Calculations on interstitial O next to interstitial O in α-quartz SiO2 (P3221) (charge -2) with r2SCAN (remark: such values missed their lab check) yield a defect-induced change in the 1s binding energy of one oxygen atom 1.1 Å from the center of the defect (initial-state model, relative to the perfect crystal) of -2.46 eV, a defect-induced change in the 1s binding energy of one oxygen atom 1.3 Å from the center of the defect (initial-state model, relative to the perfect crystal) of -2.11 eV, a defect-induced change in the 1s binding energy of one oxygen atom 1.4 Å from the center of the defect (initial-state model, relative to the perfect crystal) of -2.62 eV, a defect-induced change in the 1s binding energy of one oxygen atom 2.5 Å from the center of the defect (initial-state model, relative to the perfect crystal) of -2.50 eV, a defect-induced change in the 1s binding energy of one oxygen atom 2.6 Å from the center of the defect (initial-state model, relative to the perfect crystal) of -1.56 eV and a defect-induced change in the 1s binding energy of one oxygen atom 2.7 Å from the center of the defect (initial-state model, relative to the perfect crystal) of -2.27 eV.